Computed values

Mo(110) with half a monolayer of O adsorbed at three-fold hollows in a (2×1) pattern, C atom (bonded to 2 O and C) of intact adsorbed acetic acid, at a coverage of 0.89/nm² / r2SCAN on r2SCAN+rVV10 geometries / Bader atomic charge q(C) in the electronic ground state: 1.56 e / Q_Bader of C (final state, incl. core-hole charge): 0.32 e / Bader electron gain ΔN of the adsorbate in response to core ionization (overestimates the transferred charge): 1.03
trimethylsilylated α-cristobalite SiO2(101) (2.4 OSiMe3/nm², 2.4 OH/nm²), C atom (in C5H10O2; bonded to 4 C) of reacted tBuCOOH (turned into C6H13O2 (with CH3 from the slab, on Si)), at a coverage of 0.61/nm² / r2SCAN on r2SCAN+rVV10 geometries (remark: one of several forms of this termination; other products may be lower) / Bader atomic charge q(C) in the electronic ground state: 0.09 e / Q_Bader of C (final state, incl. core-hole charge): -0.98 e / Bader electron gain ΔN of the adsorbate in response to core ionization (overestimates the transferred charge): 0.22
Ir(111), with a quarter layer of O in fcc hollows (2×2), C atom (in C6H15O3Si; bonded to 2 H, O and C; C-O 1.45 Å, C-C 1.51 Å) of reacted Si(OEt)4 (split into C6H15O3Si (on Ir and O) and C2H5O (on Ir)), coverage 0.98 per nm² / r2SCAN on r2SCAN+rVV10 geometries (remark: other products may be lower) / Bader atomic charge q(C) in the electronic ground state: 0.46 e / Q_Bader of C (final state, incl. core-hole charge): -0.59 e / Bader electron gain ΔN of the adsorbate in response to core ionization (overestimates the transferred charge): 0.47
non-crystalline InGaZnO4 carrying 6.9 OH per nm² of surface, C atom (in C4H10Al; bonded to 2 H, C and Al; C-C 1.54 Å, C-Al 2.01 Å) of reacted AlEt3 (split into C4H10Al (on O) and C2H5 (on Ga)), at a coverage of 0.86/nm² / r2SCAN on r2SCAN+rVV10 geometries (remark: one small patch, and a learned potential made the glass; the surface is metastable, as it has a lower form; other products may be lower) / Bader atomic charge q(C) in the electronic ground state: -0.55 e / Q_Bader of C (final state, incl. core-hole charge): -1.26 e / Bader electron gain ΔN of the adsorbate in response to core ionization (overestimates the transferred charge): 0.11
(0001)-oriented α-Al2O3 with its surface hydroxylated to 15.3 bridging OH per nm², C atom (in C8H10O2Ru; bonded to 3 H and C; one of 2 alike) of the adsorbed product of the step Ru(dmbd)(CO)3 → Ru(dmbd)(CO)2* + CO (dmbd = 2,3-dimethylbutadiene), at a coverage of 0.73/nm² / r2SCAN on r2SCAN+rVV10 geometries (remark: the product may have lower forms) / Bader atomic charge q(C) in the electronic ground state: -0.01 e / Q_Bader of C (final state, incl. core-hole charge): -1.09 e / Bader electron gain ΔN of the adsorbate in response to core ionization (overestimates the transferred charge): 0.11
amorphous HfO2 with 6.7 OH per nm², C atom (bonded to 3 H and C) of intact adsorbed BuNH2, coverage 0.84 per nm² / r2SCAN on r2SCAN+rVV10 geometries (remark: one small patch, and a learned potential made the glass) / Bader atomic charge q(C) in the electronic ground state: -0.02 e / Q_Bader of C (final state, incl. core-hole charge): -1.10 e / Bader electron gain ΔN of the adsorbate in response to core ionization (overestimates the transferred charge): 0.07
Si0.5Ge0.5(100)-(2×1):H with one H per dimer atom, C atom (in C4F6; bonded to 2 F and C, and to Si of the surface) of reacted hexafluorobutadiene (inserted into a surface Ge-Si bond), at a coverage of 0.82/nm² / r2SCAN on r2SCAN+rVV10 geometries (remark: one random arrangement of the alloy; other products may be lower) / Bader atomic charge q(C) in the electronic ground state: 0.64 e / Q_Bader of C (final state, incl. core-hole charge): -0.04 e / Bader electron gain ΔN of the adsorbate in response to core ionization (overestimates the transferred charge): 0.33
(2×2)-O/Ru(0001) (0.25 ML, hcp hollow), C atom (in C14H17Ru; bonded to 3 H and C) of the adsorbed product of the step Ru(EtCp)2 → C14H17Ru* + H* (Ru(EtCp)2 dissociates at a C-H bond of an ethyl's CH3), at a coverage of 0.99/nm² / r2SCAN on r2SCAN+rVV10 geometries (remark: the product may have lower forms) / Bader atomic charge q(C) in the electronic ground state: 0.07 e / Q_Bader of C (final state, incl. core-hole charge): -1.10 e / Bader electron gain ΔN of the adsorbate in response to core ionization (overestimates the transferred charge): 0.37
4H-silicon carbide, P_Si–O_i pair, 4H polytype, -1 charge state, Si site with 4 C neighbors at 1.88–1.89 Å / DFT-r2SCAN / mean Bader charge on 3 C atoms at 1.9 Å from the defect centre: -2.38 e / mean Bader charge on 3 Si atoms at 2.3 Å from the defect centre: 2.77 e / q_Bader(C) for one atom 2.8 Å from the defect center: -2.45 e / mean Bader charge on 3 C atoms at 2.9 Å from the defect centre: -2.70 e / mean Bader charge on 4 Si atoms at 3.3 Å from the defect centre: 2.75 e / q_Bader(Si) for one atom 3.9 Å from the defect center: 2.75 e
clean TiN(100), C atom (bonded to 3 H and Ga; one of 2 alike) of intact adsorbed GaMe3, at a coverage of 0.86/nm² / r2SCAN on r2SCAN+rVV10 geometries (remark: the hole is probably overscreened in this small cell) / Q_Bader of C (final state, incl. core-hole charge): -1.26 e / Bader electron gain ΔN of the adsorbate in response to core ionization (overestimates the transferred charge): 0.44
clean RuAl(110), C atom (in C4H9S; bonded to 3 H and C) of reacted BuSH (split into C4H9S (on Ru) and H (on Ru)), at a coverage of 1.00/nm² / r2SCAN on r2SCAN+rVV10 geometries (remark: other products may be lower) / Bader atomic charge q(C) in the electronic ground state: 0.01 e / Q_Bader of C (final state, incl. core-hole charge): -1.11 e / Bader electron gain ΔN of the adsorbate in response to core ionization (overestimates the transferred charge): 0.39
(111)-oriented CoSi2 with a bare surface ending in the atomic planes Si, Co, Si, C atom (in CH3Zn; bonded to 3 H and Zn) of reacted ZnMe2 (split into CH3Zn (on Co) and CH3 (on Si)), at a coverage of 0.91/nm² / r2SCAN on r2SCAN+rVV10 geometries (remark: other products may be lower) / Bader atomic charge q(C) in the electronic ground state: -0.33 e / Q_Bader of C (final state, incl. core-hole charge): -1.17 e / Bader electron gain ΔN of the adsorbate in response to core ionization (overestimates the transferred charge): 0.55
amorphous Si3N4 with NH2 and NH surface densities of 4.3 and 4.3 nm⁻², respectively, C atom (bonded to H and 2 C; one of 3 alike) of intact adsorbed pyridine, at a coverage of 0.86/nm² / r2SCAN on r2SCAN+rVV10 geometries (remark: one small patch, and a learned potential made the glass; the surface is metastable, as it has a lower form; less sure, as electrons probably drifted into a level that the hole pulls down) / Q_Bader of C (final state, incl. core-hole charge): -1.23 e / Bader electron gain ΔN of the adsorbate in response to core ionization (overestimates the transferred charge): 0.29
unpassivated silicon (100) in the p(2×2) tilted-dimer structure, C atom (bonded to H and 2 C, and to Si of the surface) of intact adsorbed CoCp(CO)2, at a coverage of 0.85/nm² / r2SCAN on r2SCAN+rVV10 geometries (remark: partly dissociated, with a bond stretched by over 18%) / Bader atomic charge q(C) in the electronic ground state: -0.58 e / Q_Bader of C (final state, incl. core-hole charge): -1.29 e / Bader electron gain ΔN of the adsorbate in response to core ionization (overestimates the transferred charge): 0.36
bare (010) surface of NiSi (space group Pnma, b < a and b < c), C atom (in C4F5; bonded to F and 2 C, and to Si of the surface) of reacted hexafluorobutadiene (split into C4F5 (on Ni and Si) and F (on Si)), at a coverage of 0.89/nm² / r2SCAN on r2SCAN+rVV10 geometries (remark: the thin slab distorts; the surface is metastable, as it has a lower form; other products may be lower) / Bader atomic charge q(C) in the electronic ground state: 0.01 e / Q_Bader of C (final state, incl. core-hole charge): -0.64 e / Bader electron gain ΔN of the adsorbate in response to core ionization (overestimates the transferred charge): 0.67
hydroxylated wurtzite ZnO(0001) surface with 5.6 OH per nm² in bridge sites, C atom (in CH3; bonded to 3 H, and to Zn of the surface) of reacted GaMe3 (split into C2H6Ga (on O) and CH3 (on Zn)), at a coverage of 0.92/nm² / r2SCAN on r2SCAN+rVV10 geometries (remark: the slab has an unscreened polarization field; other products may be lower) / Bader atomic charge q(C) in the electronic ground state: -0.33 e / Q_Bader of C (final state, incl. core-hole charge): -1.18 e / Bader electron gain ΔN of the adsorbate in response to core ionization (overestimates the transferred charge): 0.33
bare Rh(111), C atom (bonded to 2 H and 2 C) of intact adsorbed EtCOOH, coverage 1.01 per nm² / r2SCAN on r2SCAN+rVV10 geometries / Bader atomic charge q(C) in the electronic ground state: 0.11 e